Calculations on CHCHCCHCHCO* → CHCHCCHCH* + CO* on Rh(100) with rev-vdW-DF2 (remark: this method missed its lab check) yield an activation energy (Ea) relative to the adsorbed reactant state of 0.55 eV.
With r²SCAN+rVV10//rev-vdW-DF2, we obtain for the reaction Ru(CH2CHCHCH2)(PhEt)* → Ru(CH2CHCCH2)(PhEt)* + H* on Ru(10-15) precovered with 5.9 NH per nm² (1.69 nm² cell, PhEt: ethylbenzene) (remark: the same calculation in rev-vdW-DF2 missed its lab check on clean surfaces' barriers; the layer rearranges into a higher form than its reference, and a lower one may exist; the search may have missed a lower arrangement of the layer) an activation energy (Ea) relative to the adsorbed reactant state of 1.74 eV and a TS energy vs. gas-phase reactant of -1.48 eV.
Calculations on the dissociation of adsorbed CH3CH2I into adsorbed CH2CH2I and H on Mo(110) at an EtCp precoverage of 2.3 nm⁻² (lateral cell area: 1.75 nm²) with optB88-vdW//rev-vdW-DF2 (remark: the same calculation in rev-vdW-DF2 missed its lab check on clean surfaces' barriers; the path may rise further; only an estimate, as no saddle converged; a reactant or product has no intact minimum; further bonds break past the saddle) yield an activation energy (Ea) relative to the adsorbed reactant state of 0.32 eV.